Calculated properties

Formula, System, Theory, Remark, log10 of the upper limit to the high-pressure-limit rate constant (s⁻¹) at 200 °C, log10 of the upper limit to the high-pressure-limit rate constant (s⁻¹) at 300 °C, log10 of the upper limit to the high-pressure-limit rate constant (s⁻¹) at 400 °C
the gas-phase reaction Bi(NMe2)3 → Bi(NMe2)2 + NMe2, -, a collision-limit estimate on r²SCAN-D4//PBE0-D3(BJ), not checked against measurements, 1.8, 5.0, 7.3
the gas-phase reaction TaF(OH)4 → Ta(OH)4 + F, -, a collision-limit estimate on ωB97M(2)//PBE0-D3(BJ), not checked against measurements, -47.9, -36.4, -28.2
gas-phase reaction SiCl2(NMe2)2 → SiCl(NMe2)2 + Cl, -, a collision-limit estimate on PBE0-D3(BJ), not checked against measurements, -34.0, -25.0, -18.7
gas-phase reaction Ge2H6 → GeH2(GeH3) + H, -, a collision-limit estimate on ωB97M-V//PBE0-D3(BJ), not checked against measurements, -20.1, -13.5, -8.9
gas-phase reaction AsMe → As + Me, -, a collision-limit estimate on CCSD(T)//PBE0-D3(BJ), not checked against measurements, -8.7, -4.4, -1.4
gas-phase reaction ReCl(CO)5 → Re(CO)5 + Cl, -, a collision-limit estimate on r²SCAN-D4//PBE0-D3(BJ), not checked against measurements, -20.8, -14.2, -9.5
gas-phase reaction NiCl2(PMe3)2 → NiCl2(PMe3) + PMe3, -, a collision-limit estimate on r²SCAN-D4//PBE0-D3(BJ), not checked against measurements; a ground state's spin is unsure, 4.2, 7.0, 9.0
gas-phase reaction MgCl(OiPr) → MgCl + OiPr, -, a collision-limit estimate on r²SCAN-D4//PBE0-D3(BJ), not checked against measurements, -23.1, -15.9, -10.8
the gas-phase reaction ScCl3(NH2Me) → ScCl3 + MeNH2, -, a collision-limit estimate on CCSD(T)//PBE0-D3(BJ), not checked against measurements, -1.8, 1.6, 4.0
gas-phase reaction ZrCl3(acac) → ZrCl3 + acac, acac: acetylacetonato, a collision-limit estimate on ωB97M-V//PBE0-D3(BJ), not checked against measurements, -34.6, -25.0, -18.3
gas-phase reaction TaCl4(SMe) → TaCl4 + SMe, -, a collision-limit estimate on CCSD(T)//PBE0-D3(BJ), not checked against measurements, -10.5, -5.4, -1.9
gas-phase reaction GeMe3F → GeMe3 + F, -, a collision-limit estimate on ωB97M-V//PBE0-D3(BJ), not checked against measurements, -44.4, -33.6, -26.0
the gas-phase reaction TaCl4(hfac) → TaCl4 + hfac, hfac: hexafluoroacetylacetonato, a collision-limit estimate on ωB97M(2)//PBE0-D3(BJ), not checked against measurements, -23.7, -15.8, -10.3
gas-phase reaction TiCl3(NEtMe) → TiCl3 + NEtMe, -, a collision-limit estimate on r²SCAN-D4//PBE0-D3(BJ), not checked against measurements, -14.6, -8.7, -4.6
gas-phase reaction Hf(NMe2)3(acac) → Hf(NMe2)2(acac) + NMe2, acac: acetylacetonato, a collision-limit estimate on r²SCAN-D4//PBE0-D3(BJ), not checked against measurements, -10.5, -5.1, -1.4
gas-phase reaction BMe(NMe2)2 → B(NMe2)2 + Me, -, a collision-limit estimate on ωB97M(2)//PBE0-D3(BJ), not checked against measurements, -28.2, -20.1, -14.3
the gas-phase reaction [HfF4]2 → 2 HfF4, -, a collision-limit estimate on ωB97M(2)//PBE0-D3(BJ), not checked against measurements, 5.9, 8.0, 9.4
the gas-phase reaction WO2Me2 → WO2Me + Me, -, a collision-limit estimate on CCSD(T)//PBE0-D3(BJ), not checked against measurements, -18.8, -12.3, -7.7
gas-phase reaction ZnH(SiH3) → Zn(SiH3) + H, -, a collision-limit estimate on ωB97M-V//PBE0-D3(BJ), not checked against measurements, -18.6, -12.4, -8.1
the gas-phase reaction SnH2Et2 → SnHEt2 + H, -, a collision-limit estimate on ωB97M(2)//PBE0-D3(BJ), not checked against measurements, -18.3, -12.1, -7.8
the gas-phase reaction Ge(acnac)2 → Ge(acnac) + acnac, acnac: 4-methylamino-3-penten-2-onato, a collision-limit estimate on ωB97M-V//PBE0-D3(BJ), not checked against measurements, -12.3, -6.5, -2.4
gas-phase reaction Ir(thd)(cod) → Ir(cod) + thd, "cod: 1,5-cyclooctadiene, thd: 2,2,6,6-tetramethyl-3,5-heptanedionato", a collision-limit estimate on ωB97M(2)//PBE0-D3(BJ), not checked against measurements, -35.8, -25.5, -18.3
gas-phase reaction AlMe2(NEt2) → AlMe(NEt2) + Me, -, a collision-limit estimate on r²SCAN-D4//PBE0-D3(BJ), not checked against measurements, -17.1, -10.9, -6.5
gas-phase reaction LaCl2(OMe) → LaCl2 + OMe, -, a collision-limit estimate on PBE0-D3(BJ), not checked against measurements, -34.1, -25.1, -18.7